Computed values

According to r²SCAN, W5As4 (space group I4/m) has an absorption cross section per particle volume (C_abs/V) for a small sphere immersed in water, 400 to 700 nm of 12 μm²/μm³ and an absorption cross section per particle volume (C_abs/V) for a small sphere immersed in water, 700 to 1350 nm of 4.8 μm²/μm³.
According to r²SCAN, Sr3Pt (space group P6_322) has a volume of 42.5 Å³ per atom.
According to r2SCAN+U, Li3FeV(PO4)2(OH)2 (space group P1) has a maximum integrated spin magnetization within an atomic sphere of 3.48 μB.
At the HSE level, KPt(PO4)2 (space group P-3) shows a calculated bandgap energy of 0.09 eV.
At the r2SCAN+rVV10 level, Rb2Cd3SnP4 (space group Cm) shows a principal component of the electric field gradient at the tin site of -7.24 ×10²¹ V/m² and an EFG asymmetry parameter η at the Sn site of 0.76.
At the r2SCAN + spin-orbit coupling level, Na3PaO4 (space group Fmmm) shows a valence-band spin splitting of 0.00 meV, a VB spin-splitting coefficient α of 0.00 eV Å, a spin-splitting energy ΔE (CB) of 0.00 meV and a coefficient α of the linear-in-k spin splitting in the conduction band of 0.00 eV Å.
At the r2SCAN+U shifted to the HSE06 gap level, Li3CuFe2O6 (space group C2/m) shows a refractive index extrapolated to infinite wavelength of 2.26, a high-frequency dielectric constant of 5.11, an optical constant n at 589 nm of 2.50, an optical anisotropy Δn in the long-wavelength limit of 0.183, a birefringence value (Δn) at λ = 589 nm of 0.224 and a direct-transition absorption onset at α = 1 × 10⁴ cm⁻¹ of 2.36 eV.
At the r2SCAN+rVV10 level, PtTe (space group P42/mmc) shows an absorption cross section per particle volume (C_abs/V) for a small sphere immersed in water, 400 to 700 nm of 10 μm²/μm³ and an absorption cross section per particle volume (C_abs/V) for a small sphere immersed in water, 700 to 1350 nm of 1.2 μm²/μm³.
At the r²SCAN level, Ca2RuSbO6 (space group P21/c) shows a shear modulus of 75.0 GPa, a Young's modulus E of 197 GPa, a Poisson's ratio of 0.31, a theoretical density of 5.60 g/cc, a bulk modulus B of 172 GPa and an elastic anisotropy index Aᵁ of 0.26.
At the r²SCAN level, BaAuAl2 (space group R3m) shows a plasma frequency ω_p of 4.01 eV, a r.m.s. Fermi speed of 5.29 ×10⁵ m/s, a ρ_0 × λ of 18.4 ×10⁻¹⁶ Ω m², a ħω_p,min of 3.10 eV, a highest plasma frequency ω_p in any direction of 4.39 eV and a ρλ along the most favorable axis of 17.1 ×10⁻¹⁶ Ω m².
At the HSE level, BaAu2SiTe4 (space group I222) shows a calculated bandgap energy of 0.53 eV.
According to r2SCAN+U+rVV10, TlCrTiCl6 (space group C2/c) has a Cr-projected spin moment magnitude from a calculation with spin-orbit coupling of 3.44 μB, a Ti-projected spin moment magnitude from a calculation with spin-orbit coupling of 0.84 μB and a total m_s (with SOC) of 5.00 μB per formula unit.
According to r²SCAN, Y2NiRh3Ga4 (space group P-4m2) has an enthalpy of formation of -0.79 eV atom⁻¹.
At the r2SCAN+U level, potassium hexafluoronickelate(III) (space group I4/m) shows a volume of 15.6 Å³ per atom.
According to r²SCAN, La2ZrN2Te2 (space group I4/mmm) has a Zr–N nearest-neighbor distance of 2.17 Å, a La–N nearest-neighbor distance of 2.78 Å and a Zr–Te nearest-neighbor distance of 3.01 Å.
According to r2SCAN+U+rVV10, TlMn3I8 (space group R-3m) has an enthalpy of formation of -0.72 eV atom⁻¹.